DFT results

At the r2SCAN meta-GGA level, Ir4Si3 (R-3m, No. 166) shows a formation enthalpy of -0.59 eV per atom.